First-principles data

crystal; functional; energy change of the reaction [eV]
HF + Si₃O₃ ring reaction (H-terminated ring, F₂Si site); CCSD(T) (PySCF, jul-cc-pV(D+d)Z); -0.432